When Nb at the Zn position in Al2ZnO4 spinel [Fd-3m, cubic] (1 of 8 replaced) is calculated with EV93 (remark: doubtful: the moment doesn't fit the electron count, so bands are partly filled on this k-mesh), the total spin moment per cell is 2.492 Bohr magnetons and the largest local magnetic moment (spin contribution) is 1.849 Bohr magnetons.

We ran rev-vdW-DF2+U+SOC on VTa2O6 [C2/m, monoclinic] and found that its largest local magnetic moment (spin contribution) is 2.712 Bohr magnetons and its maximum absolute local orbital moment is 0.052 Bohr magnetons.

When Ba4Pd8As4BiSb3 [Amm2] is calculated with DFT-r2SCAN, the near-Fermi-level density of states (DOS, window half-width ≈ 0.4 eV) is 0.401 states/eV per atom and the excess enthalpy over a mechanical mixture of I4/mmm BaPd2AsSb and I4/mmm BaPd2AsBi is 0.278 meV atom⁻¹.

We ran DFT-r2SCAN on CdAg2SiS2Se2 [Fmm2, orthorhombic] and found that its ΔHf is -0.50 eV/atom.

We ran GAM on the HgAg2GeSe2Te2 (110) surface [Fmm2, orthorhombic] (slab thickness = 15.3 Å) and found that its electron affinity χ is 4.32 eV.

We ran r²SCAN+SOC on a neutral N vacancy (site 2 of 3) in Hf2Mo4CN5 [C2] (36-atom cell, from the pure elements) (remark: doubtful: it includes the strain energy of another functional's geometry) and found that its E_form is 2.85 eV.

When Ru at the Rh position in Al4RhEuSi2 [P4/mmm, tetragonal] (1 of 4 replaced) is calculated with DFT-HSE06 (remark: doubtful: it includes the strain energy of another functional's geometry), the substitution energy is 0.94 eV.

When a neutral Si vacancy (next to 2 Ge, 3 Ti and 4 Zr) in ZrTiSiGe [Pm] (32-atom cell, from the pure elements) is calculated with DFT-PBEsol, the E_form is 2.52 eV.